First-principles data

## Ca4Ga2Al (R-3m)
DFT-r2SCAN results
reflectance trough wavelength: 650 nm
dip reflectance: 57 %

## Y2PdN2 (I4/mmm)
DFT-r2SCAN results
reflectance trough wavelength: 420 nm
dip reflectance: 21 %

## Ba6SeS3Br2 (C2/m)
r2SCAN+rVV10 results
reflectance trough wavelength: 650 nm
dip reflectance: 1 %

## Hf2NbZn (P4/mmm)
DFT-r2SCAN results
reflectance trough wavelength: 520 nm
dip reflectance: 45 %

## TiMo2CoP4 (P-3m1)
DFT-r2SCAN results
reflectance trough wavelength: 650 nm
dip reflectance: 46 %

## Mg2Ir2Al (P4/mbm)
DFT-r2SCAN results
reflectance trough wavelength: 400 nm
dip reflectance: 41 %

## Ca2RhIn (Cm)
r2SCAN+rVV10 results
reflectance trough wavelength: 400 nm
dip reflectance: 41 %

## Sc4ZrRh5 (P4/mmm)
DFT-r2SCAN results
reflectance trough wavelength: 410 nm
dip reflectance: 30 %

## Ba2AgZn3Sb4 (P-4m2)
r2SCAN+rVV10 results
reflectance trough wavelength: 720 nm
dip reflectance: 39 %

## Hf3Al3N (Fd-3m)
DFT-r2SCAN results
reflectance trough wavelength: 610 nm
dip reflectance: 45 %

## Hf4Ru5Sn (P4/mmm)
DFT-r2SCAN results
reflectance trough wavelength: 540 nm
dip reflectance: 46 %

## Zr2CoGa8 (P4/mmm)
DFT-r2SCAN results
reflectance trough wavelength: 460 nm
dip reflectance: 51 %